DFT results

bare Ag(111), ordered monolayer of the carboxylic acid C12H22O2 (R-COOH → RCOO* + ½ H2, R = undec-10-enyl), 4.63 molecules per nm², 1 per cell by optB88-vdW on rev-vdW-DF2 geometries (remark: not checked against measurements) → reaction energy per molecule relative to the uncoated surface and gas-phase molecules (negative = favorable) -1.51 eV
β-Si₃N₄(0001) terminated with 6.0 OH nm⁻² and 6.0 NH nm⁻², ordered monolayer of the silanetriol C6H3F5O3Si (O-H* + R-Si(OH)3 → O-Si(OH)2R* + H2O, R = pentafluorophenyl), 2 molecules per nm², 1 per cell by rev-vdW-DF2 (remark: not checked against measurements; the silanes aren't cross-linked; the uncoated surface has a lower, rebuilt form) → reaction energy per molecule relative to the uncoated surface and gas-phase molecules (negative = favorable) -0.97 eV, area-normalized reaction energy with respect to the uncoated substrate and the vapor (negative values favorable) -1.9 eV/nm²
Au(111) (clean surface), ordered monolayer of the thiol C6H5F9S (R-SH → RS* + ½ H2, R = 1H,1H,2H,2H-perfluorohexyl), 2.29 molecules per nm², 1 per cell by BEEF-vdW on rev-vdW-DF2 geometries (remark: not checked against measurements; without the metal adatoms that real thiolates bind; without the herringbone reconstruction) → reaction energy per molecule relative to the uncoated surface and gas-phase molecules (negative = favorable) -0.58 eV
pristine (110) surface of rutile TiO₂, ordered monolayer of the carboxylic acid C7HF5O2 (R-COOH → RCOO* + H*, R = pentafluorophenyl, H* on a surface anion), 3.49 molecules per nm², 2 per cell by BEEF-vdW on rev-vdW-DF2 geometries (remark: not checked against measurements; sensitive to the slab's thickness) → reaction energy per molecule relative to the uncoated surface and gas-phase molecules (negative = favorable) -1.56 eV